Be2Ti (space group P6/mmm) was studied in HISS, where its density of states within about 0.2 eV of the Fermi level equals 0.394 states/eV per atom and its mean Fermi velocity equals 5.811 10⁵ m/s.
Within PBEsol, VPt2Ag (space group P4/mmm) is found to have a density of states within about 0.2 eV of the Fermi level of 0.698 states/eV per atom, a mean Fermi velocity of 4.766 10⁵ m/s, a shear modulus (Hill average) of 86.17 GPa, a Young's modulus (Hill average) of 227.8 GPa, an elastic constant C11 of 388.7 GPa and an elastic constant C12 of 109.7 GPa.
Within PBEsol, InTi2C (space group R3m) is found to have a density of states within about 0.2 eV of the Fermi level of 0.322 states/eV per atom and a mean Fermi velocity of 4.281 10⁵ m/s.
Within PBEsol, BaGe2Si2 (space group P-3m1) is found to have a density of states within about 0.2 eV of the Fermi level of 0.270 states/eV per atom, a Drude plasma energy (mean over directions) of 4.404 eV, a Drude plasma energy (in the basal plane) of 4.730 eV, a Drude plasma energy (along c) of 3.666 eV, a resistivity times mean free path, ρλ (mean over directions) of 22.67 10⁻¹⁶ Ω m² and a resistivity times mean free path, ρλ (in the basal plane) of 20.70 10⁻¹⁶ Ω m².
FeAuNi (space group I4mm) was studied in PBEsol+SOC, where its density of states within about 0.2 eV of the Fermi level equals 0.972 states/eV per atom, its largest spin moment on one atom equals 2.723 μB and its largest orbital moment on one atom, in size equals 0.064 μB.
Within r2SCAN, VMo (space group P4/nmm) is found to have a density of states within about 0.2 eV of the Fermi level of 0.735 states/eV per atom, a mean Fermi velocity of 5.642 10⁵ m/s, a Drude plasma energy (mean over directions) of 7.248 eV, a Drude plasma energy (in the basal plane) of 7.345 eV, a Drude plasma energy (along c) of 7.049 eV and a resistivity times mean free path, ρλ (mean over directions) of 6.496 10⁻¹⁶ Ω m².
Within r²SCAN-L, ordered LaSe0.75S0.25 (space group Pm-3m) (remark: doubtful: the k-mesh, or the interpolation on it, may be too coarse) is found to have a density of states within about 0.2 eV of the Fermi level of 0.562 states/eV per atom.
Pb5Si3 (space group Pm) was studied in rev-vdW-DF2, where its density of states within about 0.2 eV of the Fermi level equals 0.235 states/eV per atom.
ReRh2 (space group Cmcm) (+2% biaxial strain parallel to (010)) was studied in r²SCAN+SOC, where its density of states within about 0.2 eV of the Fermi level equals 0.651 states/eV per atom, its energy relative to the unstrained cell equals 21.68 meV/atom and its mean in-plane stress, positive in tension equals 11.97 GPa.
Within PBEsol, PbSi4C4Sn (space group P3m1) is found to have a density of states within about 0.2 eV of the Fermi level of 0.170 states/eV per atom.
Ti2Mo (space group I4/mmm) was studied in r²SCAN+SOC, where its density of states within about 0.2 eV of the Fermi level equals 1.535 states/eV per atom and its mean Fermi velocity equals 2.731 10⁵ m/s.
Ra2YMoO6 (space group Fm-3m) (-0.75% biaxial strain parallel to (001)) was studied in GAM, where its density of states within about 0.2 eV of the Fermi level equals 0.449 states/eV per atom, its energy relative to the unstrained cell equals 1.698 meV/atom and its mean in-plane stress, positive in tension equals -1.975 GPa.
Within r2SCAN, TaNb4Mo (space group Cmmm) (+2% axial strain in the [100] direction) is found to have a density of states within about 0.2 eV of the Fermi level of 1.169 states/eV per atom, an energy relative to the unstrained cell of 4.050 meV/atom and a uniaxial stress, positive in tension of 3.730 GPa.
Within HSE12, Ta2Ru (space group P4/mmm) is found to have a density of states within about 0.2 eV of the Fermi level of 0.377 states/eV per atom.
Mo8NbW (space group P-1) was studied in rev-vdW-DF2, where its density of states within about 0.2 eV of the Fermi level equals 0.554 states/eV per atom.
Within WC, NiPtBi2 (space group P-3m1) is found to have a density of states within about 0.2 eV of the Fermi level of 0.560 states/eV per atom and a mean Fermi velocity of 7.315 10⁵ m/s.